Task: estimate the r²SCAN result for Zr3MoRh2 (space group P4/mmm).
Answer: imaginary part of the dielectric constant due to interband transitions at 3 eV 15 and imaginary part of the dielectric constant due to interband transitions at 5 eV 14

Task: estimate the r²SCAN result for Pd4AgB (space group Immm, #71).
Answer: imaginary part of the dielectric constant due to interband transitions at 3 eV 9.7 and imaginary part of the dielectric constant due to interband transitions at 5 eV 4.7

Task: estimate the r²SCAN result for Pd8ZnBi2 (space group C2/m, #12).
Answer: imaginary part of the dielectric constant due to interband transitions at 0.5 eV 97, imaginary part of the dielectric constant due to interband transitions at 0.75 eV 59, imaginary part of the dielectric constant due to interband transitions at 1 eV 39, imaginary part of the dielectric constant due to interband transitions at 1.25 eV 33, imaginary part of the dielectric constant due to interband transitions at 1.5 eV 28 and imaginary part of the dielectric constant due to interband transitions at 2 eV 20

Task: estimate the r²SCAN result for Rh2SbTe3 (space group Pm).
Answer: imaginary part of the dielectric constant due to interband transitions at 0.5 eV 17, imaginary part of the dielectric constant due to interband transitions at 0.75 eV 9.4, imaginary part of the dielectric constant due to interband transitions at 1 eV 8.7, imaginary part of the dielectric constant due to interband transitions at 1.25 eV 11, imaginary part of the dielectric constant due to interband transitions at 1.5 eV 13 and imaginary part of the dielectric constant due to interband transitions at 2 eV 17

Task: estimate the r²SCAN result for IrInGe (space group Pnma, #62).
Answer: imaginary part of the dielectric constant due to interband transitions at 3 eV 13 and imaginary part of the dielectric constant due to interband transitions at 5 eV 13

Q: What does r²SCAN give for Y3MgZn2 (space group P4/mmm, #123)?
A: The imaginary part of the dielectric constant due to interband transitions at 3 eV is 11 and the imaginary part of the dielectric constant due to interband transitions at 5 eV is 4.9.

Q: What does r²SCAN give for Hf3C2S (space group P63/mmc, #194)?
A: The imaginary part of the dielectric constant due to interband transitions at 0.5 eV is 43, the imaginary part of the dielectric constant due to interband transitions at 0.75 eV is 44, the imaginary part of the dielectric constant due to interband transitions at 1 eV is 31, the imaginary part of the dielectric constant due to interband transitions at 1.25 eV is 22, the imaginary part of the dielectric constant due to interband transitions at 1.5 eV is 21 and the imaginary part of the dielectric constant due to interband transitions at 2 eV is 16.

Task: estimate the r²SCAN result for La2RhZn6 (space group P-3m1, #164).
Answer: imaginary part of the dielectric constant due to interband transitions at 0.5 eV 69, imaginary part of the dielectric constant due to interband transitions at 0.75 eV 54, imaginary part of the dielectric constant due to interband transitions at 1 eV 40, imaginary part of the dielectric constant due to interband transitions at 1.25 eV 35, imaginary part of the dielectric constant due to interband transitions at 1.5 eV 31 and imaginary part of the dielectric constant due to interband transitions at 2 eV 20

Q: What does r²SCAN give for ThRuHg (space group Cmcm)?
A: The imaginary part of the dielectric constant due to interband transitions at 3 eV is 18 and the imaginary part of the dielectric constant due to interband transitions at 5 eV is 10.

Q: What does r²SCAN give for SrIrGaAl3 (space group Pmma)?
A: The imaginary part of the dielectric constant due to interband transitions at 3 eV is 17 and the imaginary part of the dielectric constant due to interband transitions at 5 eV is 7.2.

Q: What does r²SCAN give for NbO (space group Pm-3m, #221)?
A: The imaginary part of the dielectric constant due to interband transitions at 3 eV is 11 and the imaginary part of the dielectric constant due to interband transitions at 5 eV is 7.1.

Task: estimate the r²SCAN result for SrAg3Au (space group I4mm, #107).
Answer: imaginary part of the dielectric constant due to interband transitions at 0.5 eV 72, imaginary part of the dielectric constant due to interband transitions at 0.75 eV 51, imaginary part of the dielectric constant due to interband transitions at 1 eV 22, imaginary part of the dielectric constant due to interband transitions at 1.25 eV 15, imaginary part of the dielectric constant due to interband transitions at 1.5 eV 9.9 and imaginary part of the dielectric constant due to interband transitions at 2 eV 13

Q: What does r²SCAN give for LuSc2Pd4Si4 (space group Immm, #71)?
A: The imaginary part of the dielectric constant due to interband transitions at 0.5 eV is 24, the imaginary part of the dielectric constant due to interband transitions at 0.75 eV is 19, the imaginary part of the dielectric constant due to interband transitions at 1 eV is 13, the imaginary part of the dielectric constant due to interband transitions at 1.25 eV is 14, the imaginary part of the dielectric constant due to interband transitions at 1.5 eV is 22 and the imaginary part of the dielectric constant due to interband transitions at 2 eV is 19.

Task: estimate the r²SCAN result for ZnGa5Al2 (space group P-1, #2).
Answer: imaginary part of the dielectric constant due to interband transitions at 0.5 eV 213, imaginary part of the dielectric constant due to interband transitions at 0.75 eV 140, imaginary part of the dielectric constant due to interband transitions at 1 eV 92, imaginary part of the dielectric constant due to interband transitions at 1.25 eV 55, imaginary part of the dielectric constant due to interband transitions at 1.5 eV 38 and imaginary part of the dielectric constant due to interband transitions at 2 eV 15

Task: estimate the r²SCAN result for Sc2RuGa (space group P4/mmm).
Answer: imaginary part of the dielectric constant due to interband transitions at 0.5 eV 34, imaginary part of the dielectric constant due to interband transitions at 0.75 eV 11, imaginary part of the dielectric constant due to interband transitions at 1 eV 15, imaginary part of the dielectric constant due to interband transitions at 1.25 eV 15, imaginary part of the dielectric constant due to interband transitions at 1.5 eV 19 and imaginary part of the dielectric constant due to interband transitions at 2 eV 22

Q: What does r²SCAN give for La2ZnGa4Al3 (space group P-4m2, #115)?
A: The imaginary part of the dielectric constant due to interband transitions at 0.5 eV is 53, the imaginary part of the dielectric constant due to interband transitions at 0.75 eV is 59, the imaginary part of the dielectric constant due to interband transitions at 1 eV is 43, the imaginary part of the dielectric constant due to interband transitions at 1.25 eV is 36, the imaginary part of the dielectric constant due to interband transitions at 1.5 eV is 33 and the imaginary part of the dielectric constant due to interband transitions at 2 eV is 27.

Task: estimate the r²SCAN result for BaZnGa (space group P-1, #2).
Answer: imaginary part of the dielectric constant due to interband transitions at 0.5 eV 25, imaginary part of the dielectric constant due to interband transitions at 0.75 eV 25, imaginary part of the dielectric constant due to interband transitions at 1 eV 20, imaginary part of the dielectric constant due to interband transitions at 1.25 eV 16, imaginary part of the dielectric constant due to interband transitions at 1.5 eV 15 and imaginary part of the dielectric constant due to interband transitions at 2 eV 17

Task: estimate the r²SCAN result for Pd2B (space group Pnnm).
Answer: imaginary part of the dielectric constant due to interband transitions at 3 eV 13 and imaginary part of the dielectric constant due to interband transitions at 5 eV 10

Task: estimate the r2SCAN+rVV10 result for BaAu2SnBi (space group I-4m2, #119).
Answer: imaginary part of the dielectric constant due to interband transitions at 3 eV 11 and imaginary part of the dielectric constant due to interband transitions at 5 eV 6.9

Task: estimate the r2SCAN+rVV10 result for La4Cu3Sb8 (space group P-4m2).
Answer: imaginary part of the dielectric constant due to interband transitions at 3 eV 15 and imaginary part of the dielectric constant due to interband transitions at 5 eV 8.6

Q: What does r²SCAN give for AuSc6Se3S2 (space group C2/m, #12)?
A: The imaginary part of the dielectric constant due to interband transitions at 3 eV is 3.0 and the imaginary part of the dielectric constant due to interband transitions at 5 eV is 8.1.

Task: estimate the r²SCAN result for LaRhPdSb2 (space group P4/nmm).
Answer: imaginary part of the dielectric constant due to interband transitions at 3 eV 11 and imaginary part of the dielectric constant due to interband transitions at 5 eV 7.1

Q: What does r²SCAN give for Ti2AuGa3 (space group Imm2, #44)?
A: The imaginary part of the dielectric constant due to interband transitions at 3 eV is 16 and the imaginary part of the dielectric constant due to interband transitions at 5 eV is 15.

Q: What does r2SCAN+rVV10 give for CaY2P (space group R-3m, #166)?
A: The imaginary part of the dielectric constant due to interband transitions at 0.5 eV is 33, the imaginary part of the dielectric constant due to interband transitions at 0.75 eV is 23, the imaginary part of the dielectric constant due to interband transitions at 1 eV is 22, the imaginary part of the dielectric constant due to interband transitions at 1.25 eV is 22, the imaginary part of the dielectric constant due to interband transitions at 1.5 eV is 13 and the imaginary part of the dielectric constant due to interband transitions at 2 eV is 5.8.